DFT results

| compound | case | method | atoms-in-molecules (AIM) charge of one oxygen atom 4.3 Å from the defect's center [e] |
|---|---|---|---|
| monoclinic HfO2 | Sn_Hf–Ca_Hf, charge state -2 | r2SCAN | -1.35 |